DFT results

formula, space group, method, result
Ta₃RuRh₂, No. 123, r²SCAN, real part of the dielectric function at 633 nm 7.0; imaginary permittivity ε″ at 633 nm 24
CdBiSb, No. 156, r2SCAN+rVV10, mean atoms-in-molecules (AIM) charge on Cd 0.18 e; mean atoms-in-molecules (AIM) charge on Bi 0.08 e; mean atoms-in-molecules (AIM) charge on Sb -0.25 e
Cd(BH₄)₂ (cadmium tetrahydroborate), No. 102, HSE, theoretical direct gap E_g^dir 5.16 eV; theoretical energy gap including spin-orbit interaction 5.15 eV
LiCe₂N₃, No. 71, HSE, theoretical direct gap E_g^dir 2.35 eV; theoretical energy gap including spin-orbit interaction 1.94 eV
CuTe (cupric telluride), No. 12, r²SCAN, mean atoms-in-molecules (AIM) charge on Cu 0.19 e; mean atoms-in-molecules (AIM) charge on Te -0.19 e
Cs₂TaSBr₅, No. 107, HSE, theoretical band-gap energy 2.82 eV
NiBi₄, No. 125, r2SCAN+rVV10, mean atoms-in-molecules (AIM) charge on Ni -0.24 e; mean atoms-in-molecules (AIM) charge on Bi 0.06 e
K₂MgPt₂O₆, No. 12, r²SCAN, non-SOC r2SCAN band gap 2.43 eV
Ag₅Sb, No. 189, r²SCAN, V_zz at the Sb nucleus -7.66 ×10²¹ V/m²; asymmetry parameter of the electric field gradient at Sb 0.00; absolute value of eQV_zz/h at the antimony nucleus 101 MHz; highest ν_NQR(Sb) 30.2 MHz
Ti₃FeRh₂, No. 65, r²SCAN, σ_abs/V for a small spherical nanoparticle in water at λ = 400–700 nm 12 μm²/μm³; σ_abs/V for a small spherical nanoparticle in water at λ = 700–1350 nm 5.3 μm²/μm³
SrCa2Pd7B2, R-3m, r²SCAN, d_NN(Pd–B) 2.16 Å; shortest Pd–Pd bond length 2.76 Å; d_NN(Sr–Pd) 3.14 Å; d_NN(Ca–Pd) 3.21 Å
Ti₈Al₄C₃O, No. 164, r²SCAN, d_NN(Ti–C) 2.09 Å; d_NN(Ti–O) 2.13 Å; d_NN(Ti–Al) 2.79 Å
CaY₂Co, No. 123, r²SCAN, electronic DOS at the Fermi energy 0.51 per eV per atom
Sr₅Sn₂, No. 15, r²SCAN, Sr-4d N(E_F) per eV per Sr atom 0.25; Sn-5s N(E_F) per eV per Sn atom 0.003; Sn-5p N(E_F) per eV per Sn atom 0.15
As₂Se₂S, No. 2, r2SCAN+rVV10, hole eff. mass (a direction) 0.45 mₑ; m_h* (16° from b) 1.4 mₑ; m_h* (12° from c*) 9.7 mₑ
SrMgAu₂Ge₂, No. 164, r²SCAN, absolute value of eQV_zz/h at the germanium nucleus 39.6 MHz; highest ν_NQR(Ge) 6.60 MHz